Computed values

r2SCAN-D4/SMD//B3LYP-D4 run on HCl + Y(OH)2(OSi(OH)3)(H2O) → Si(OH)4 + YCl(OH)2(H2O) in aqueous solution, undissociated molecules at 1 mol/L in pure water, no explicit solvent (remark: checked against only a few measurements) finished: ΔG of reaction (25 °C) = -59.0 kJ mol⁻¹
DLPNO-CCSD(T)/CBS//B3LYP-D4 plus ωB97M-V/SMD solvation run on the aqueous reaction H3PO4 + SiH(OH)(SiH3)2 → P(O)(OH)2(OSiH(OH)(SiH3)) + SiH4, undissociated molecules at 1 mol/L in pure water, no explicit solvent (remark: checked against only a few measurements) finished: ΔG of reaction (25 °C) = -101.3 kJ mol⁻¹
LC-ωPBE-D3(BJ)/SMD//B3LYP-D4 run on aqueous reaction H2O2 + H16OSi10 (SMILES O[Si]12[SiH2][SiH]3[SiH2][SiH]([SiH2][SiH]([SiH2]3)[SiH2]1)[SiH2]2) → H2O + H16O2Si10 (SMILES O[Si]12O[SiH2][SiH]3[SiH2][SiH]([SiH2][SiH]([SiH2]3)[SiH2]1)[SiH2]2), undissociated molecules at 1 mol/L in pure water, no explicit solvent (remark: checked against only a few measurements) finished: ΔG of reaction (25 °C) = -488.0 kJ mol⁻¹
ωB97M-V/C-PCM//B3LYP-D4 run on the aqueous reaction H3PO4 + [Si(OH)3(OAl(OH)3)]⁻ → [P(O)(OH)2(OAl(OH)3)]⁻ + Si(OH)4, undissociated molecules at 1 mol/L in pure water, no explicit solvent (remark: checked against only a few measurements) finished: ΔG of reaction (25 °C) = -34.6 kJ mol⁻¹